Simulation summary

TaV2SiC4 [P3m1] | r²SCAN | lowest zone-centre optic mode frequency (negative when imaginary) 79.81 cm^-1
LuAlCl<sub>6</sub> [#5] | rVV10 | lowest zone-centre optic mode frequency (negative when imaginary) 52.41 cm^-1